Simulation summary

DFT (r2SCAN) predicts that the (11-20) surface of HfTiN2 (P63/mmc) (4.6 Å film) has a vacuum work function of 3.31 eV.
WC gives the (100) surface of Cu₂Ti (#63) (thickness t = 11.8 Å) a calculated VBM–CBM gap of 0.00 eV.
r2SCAN+SOC predicts that a substitutional bismuth impurity at the silicon site (BiSi) (site 1 of 2) in Ge₃Si₂ (#119) (1 in every 20 substituted) (remark: doubtful: it includes the strain energy of another functional's geometry) has a substitutional energy of 1.70 eV.
DFT (r2SCAN) gives a neutral selenium antisite on the tellurium site (SeTe) (site 2 of 3) in K₂Sb₂SeTe₃ (#1) (32-site supercell) a calculated maximum bandgap in the neighbourhood of the Fermi energy of 1.256 eV and a calculated highest occupied to lowest unoccupied eigenvalue gap of 1.256 eV.